{"formula": "a-GaZnO (Ga:Zn = 1:1)", "case": "Ga atom (neighbours O at 1.82, 1.85 and 1.94 Å; H at 1.64 Å; nearest metal Ga at 2.92 Å; 1.64 Å from the defect) at an O vacancy holding one H (charge 0; as H on metal; the missing O was bonded to 2 Ga and 1 Zn; nearest metals Ga at 1.8 Å, Zn at 2.0 Å, Ga at 2.9 Å, Zn at 3.0 Å and Zn at 3.1 Å)", "xc": "r²SCAN", "remark": "a learned potential made the glass; this form is never the stable one in HSE06", "local s spin magnetization inside the PAW sphere [electrons]": 0.006, "p spin population ρ_p inside the atom's PAW sphere [electrons]": 0.010, "d contribution to the atomic spin moment inside the PAW sphere [electrons]": 0.001}
{"formula": "low-density a-InGaZnO4 model with ρ = 5.24 g·cm⁻³", "case": "In atom (neighbours O at 2.02, 2.08, 2.12 and 2.15 Å; nearest metal Zn at 3.28 Å; 6.05 Å from the defect) at an O vacancy (charge +1; the missing O was bonded to 1 In, 1 Ga and 1 Zn; nearest metals In at 1.8 Å, Zn at 2.1 Å, Ga at 2.8 Å, In at 3.0 Å and Ga at 3.3 Å)", "xc": "LAK on r2SCAN geometries", "remark": "a learned potential made the glass; this form is never the stable one in HSE06", "local s spin magnetization inside the PAW sphere [electrons]": 0.001, "p spin population ρ_p inside the atom's PAW sphere [electrons]": 0.000, "d contribution to the atomic spin moment inside the PAW sphere [electrons]": 0.000}
{"formula": "a-InGaO (In:Ga = 1:5)", "case": "O atom (neighbours Ga at 1.85 Å (which has 3 O), Ga at 1.93 Å (4 O), Ga at 2.04 Å (5 O); 2.67 Å from the defect) at an O vacancy (charge +1; the missing O was bonded to 3 Ga; nearest metals Ga at 1.7 Å, Ga at 1.8 Å, Ga at 2.3 Å, Ga at 2.7 Å and Ga at 3.4 Å)", "xc": "r²SCAN", "remark": "a learned potential made the glass; the structure isn't a minimum in HSE06; this form is never the stable one in HSE06", "local s spin magnetization inside the PAW sphere [electrons]": 0.007, "p spin population ρ_p inside the atom's PAW sphere [electrons]": 0.080}
{"formula": "non-crystalline In–Ga–Zn oxide with [In]:[Ga]:[Zn] = 1:3:6", "case": "In atom (neighbours O at 2.08, 2.14, 2.14, 2.16 and 2.19 Å; nearest metal Zn at 3.17 Å; 5.1 Å from the defect) at an O vacancy (charge +1; the missing O was bonded to 1 In, 1 Ga and 2 Zn; nearest metals Ga at 1.9 Å, Zn at 2.0 Å, Zn at 2.3 Å, In at 2.8 Å and Ga at 3.5 Å)", "xc": "HSE06 on r2SCAN geometries", "remark": "a learned potential made the glass; this form is never the stable one in HSE06", "local s spin magnetization inside the PAW sphere [electrons]": 0.003, "p spin population ρ_p inside the atom's PAW sphere [electrons]": 0.002, "d contribution to the atomic spin moment inside the PAW sphere [electrons]": 0.000}
{"formula": "non-crystalline In–Ga–Zn oxide with [In]:[Ga]:[Zn] = 1:4:1", "case": "In atom (neighbours O at 2.07, 2.08, 2.12, 2.20 and 2.31 Å; nearest metal Zn at 2.89 Å; 4.87 Å from the defect) at an O vacancy (charge +1; the missing O was bonded to 1 In and 2 Ga; nearest metals Ga at 1.7 Å, In at 2.2 Å, Ga at 2.7 Å, In at 3.4 Å and Ga at 3.4 Å)", "xc": "r²SCAN", "remark": "a learned potential made the glass; this form is never the stable one in HSE06", "local s spin magnetization inside the PAW sphere [electrons]": 0.003, "p spin population ρ_p inside the atom's PAW sphere [electrons]": 0.000, "d contribution to the atomic spin moment inside the PAW sphere [electrons]": 0.000}
{"formula": "non-crystalline In–Ga–Zn oxide with [In]:[Ga]:[Zn] = 2:1:2", "case": "O atom (neighbours Ga at 1.87 Å (which has 3 O), Zn at 2.06 Å (4 O), In at 2.17 Å (5 O), Zn at 2.24 Å (4 O); 3.23 Å from the defect) at an O vacancy (charge +1; the missing O was bonded to 2 Ga and 1 Zn; nearest metals Ga at 1.6 Å, Zn at 2.2 Å, Ga at 2.7 Å, Zn at 2.9 Å and Ga at 3.4 Å)", "xc": "HSE06 on r2SCAN geometries", "remark": "a learned potential made the glass; this form is never the stable one in HSE06", "local s spin magnetization inside the PAW sphere [electrons]": 0.004, "p spin population ρ_p inside the atom's PAW sphere [electrons]": 0.048}
{"formula": "Ga2O3 in the amorphous state", "case": "O atom (neighbours Ga at 1.88 Å (which has 5 O), Ga at 1.91 Å (6 O), Ga at 1.94 Å (4 O); 2.69 Å from the defect) at an O vacancy (charge +1; the missing O was bonded to 3 Ga; nearest metals Ga at 1.7 Å, Ga at 1.7 Å, Ga at 2.5 Å, Ga at 3.1 Å and Ga at 3.1 Å)", "xc": "HSE06 on r2SCAN geometries", "remark": "a learned potential made the glass; this form is never the stable one in HSE06", "local s spin magnetization inside the PAW sphere [electrons]": 0.013, "p spin population ρ_p inside the atom's PAW sphere [electrons]": 0.091}
{"formula": "a-InZnO (In:Zn = 1:2)", "case": "H atom (neighbours Zn at 1.66 Å (which has 3 O), In at 2.18 Å (5 O); nearest O at 2.35 and 2.47 Å) with the most spin in its sphere at interstitial H (charge 0; as H on metal; nearest metals Zn at 1.7 Å, In at 2.2 Å, Zn at 2.3 Å, Zn at 2.7 Å and In at 3.2 Å)", "xc": "r²SCAN", "remark": "a learned potential made the glass; the structure isn't a minimum in HSE06; this form is never the stable one in HSE06", "local s spin magnetization inside the PAW sphere [electrons]": 0.197}
{"formula": "amorphous Ga-Zn oxide (Ga:Zn = 5:1)", "case": "Zn atom (neighbours O at 1.91, 2.00, 2.06, 2.16 and 2.34 Å; nearest metal Ga at 2.81 Å; 6.13 Å from the defect) at an O vacancy holding one H (charge 0; as H on metal; the missing O was bonded to 3 Ga; nearest metals Ga at 1.8 Å, Ga at 1.9 Å, Ga at 2.3 Å, Ga at 2.9 Å and Ga at 3.3 Å)", "xc": "HSE06 on r2SCAN geometries", "remark": "a learned potential made the glass; this form is never the stable one in HSE06", "local s spin magnetization inside the PAW sphere [electrons]": 0.007, "p spin population ρ_p inside the atom's PAW sphere [electrons]": 0.004, "d contribution to the atomic spin moment inside the PAW sphere [electrons]": 0.002}
{"formula": "non-crystalline In–Ga–Zn oxide with [In]:[Ga]:[Zn] = 2:3:1", "case": "O atom (neighbours Ga at 1.93 Å (which has 3 O), Zn at 1.97 Å (4 O), Ga at 2.05 Å (5 O), In at 2.25 Å (5 O); 2.41 Å from the defect) at an O vacancy holding one H (charge 0; as H on metal; the missing O was bonded to 1 In and 2 Ga; nearest metals Ga at 1.8 Å, Ga at 1.9 Å, In at 2.2 Å, Ga at 3.5 Å and Ga at 3.8 Å)", "xc": "HSE06 on r2SCAN geometries", "remark": "a learned potential made the glass; this form is never the stable one in HSE06", "local s spin magnetization inside the PAW sphere [electrons]": 0.006, "p spin population ρ_p inside the atom's PAW sphere [electrons]": 0.036}
{"formula": "a-GaZnO (Ga:Zn = 1:5)", "case": "H atom (neighbours Ga at 1.59 Å (which has 3 O), Zn at 1.82 Å (3 O); nearest O at 2.62 and 2.88 Å) at an O vacancy holding two H (charge +1; as two H on metals; the missing O was bonded to 2 Ga and 1 Zn; nearest metals Ga at 1.7 Å, Zn at 1.8 Å, Ga at 2.9 Å, Zn at 3.5 Å and Zn at 3.5 Å)", "xc": "r²SCAN", "remark": "a learned potential made the glass; this form is never the stable one in HSE06", "local s spin magnetization inside the PAW sphere [electrons]": 0.012}
{"formula": "a-GaZnO (Ga:Zn = 1:2)", "case": "O atom (neighbours Ga at 1.80 Å (which has 3 O), Zn at 1.87 Å (4 O), Zn at 1.91 Å (4 O); 2.91 Å from the defect) at an O vacancy (charge +1; the missing O was bonded to 2 Ga and 1 Zn; nearest metals Ga at 1.7 Å, Zn at 1.9 Å, Zn at 2.5 Å, Ga at 3.2 Å and Zn at 3.6 Å)", "xc": "HSE06 on r2SCAN geometries", "remark": "a learned potential made the glass; this form is never the stable one in HSE06", "local s spin magnetization inside the PAW sphere [electrons]": 0.005, "p spin population ρ_p inside the atom's PAW sphere [electrons]": 0.051}
{"formula": "non-crystalline In–Ga–Zn oxide with [In]:[Ga]:[Zn] = 1:1:2", "case": "O atom (neighbours Zn at 1.98 Å (which has 4 O), Zn at 1.99 Å (4 O), In at 2.10 Å (5 O), In at 2.38 Å (6 O); 2.43 Å from the defect) at an O vacancy (charge +1; the missing O was bonded to 1 In and 2 Zn; nearest metals Zn at 1.7 Å, Zn at 2.2 Å, In at 2.2 Å, Zn at 2.8 Å and In at 3.2 Å)", "xc": "LAK on r2SCAN geometries", "remark": "a learned potential made the glass; it may ionize in a larger cell; this form is never the stable one in HSE06", "local s spin magnetization inside the PAW sphere [electrons]": 0.004, "p spin population ρ_p inside the atom's PAW sphere [electrons]": 0.040}
{"formula": "a-GaZnO (Ga:Zn = 2:1)", "case": "Ga atom (neighbours O at 1.90, 1.90, 1.90 and 1.99 Å; nearest metal Zn at 2.85 Å; 1.7 Å from the defect) with the most spin in its sphere at an O vacancy (charge +1; the missing O was bonded to 2 Ga and 1 Zn; nearest metals Zn at 1.6 Å, Ga at 1.7 Å, Ga at 3.1 Å, Ga at 3.3 Å and Ga at 3.3 Å)", "xc": "r²SCAN", "remark": "a learned potential made the glass; this form is never the stable one in HSE06", "local s spin magnetization inside the PAW sphere [electrons]": 0.069, "p spin population ρ_p inside the atom's PAW sphere [electrons]": 0.072, "d contribution to the atomic spin moment inside the PAW sphere [electrons]": 0.016}
{"formula": "amorphous In-Ga-Zn oxide (In:Ga:Zn = 1:3:2)", "case": "O atom (neighbours Ga at 1.83 Å (which has 4 O), Ga at 1.87 Å (4 O), Zn at 2.02 Å (4 O); 1.45 Å from the defect) at an O vacancy (charge +1; the missing O was bonded to 2 Ga and 1 Zn; nearest metals Ga at 1.6 Å, Zn at 1.9 Å, Ga at 2.5 Å, Ga at 3.0 Å and In at 3.5 Å)", "xc": "LAK on r2SCAN geometries", "remark": "a learned potential made the glass; it may ionize in a larger cell; this form is never the stable one in HSE06", "local s spin magnetization inside the PAW sphere [electrons]": 0.012, "p spin population ρ_p inside the atom's PAW sphere [electrons]": 0.046}
{"formula": "non-crystalline In–Ga–Zn oxide with [In]:[Ga]:[Zn] = 1:2:1", "case": "In atom (neighbours O at 2.13, 2.13, 2.14, 2.16, 2.22 and 2.44 Å; nearest metal Zn at 3.02 Å; 3.61 Å from the defect) at an O vacancy (charge +1; the missing O was bonded to 3 Ga; nearest metals Ga at 1.8 Å, Ga at 1.9 Å, Ga at 2.1 Å, Zn at 2.7 Å and Ga at 3.6 Å)", "xc": "r²SCAN", "remark": "a learned potential made the glass; this form is never the stable one in HSE06", "local s spin magnetization inside the PAW sphere [electrons]": 0.002, "p spin population ρ_p inside the atom's PAW sphere [electrons]": 0.002, "d contribution to the atomic spin moment inside the PAW sphere [electrons]": 0.001}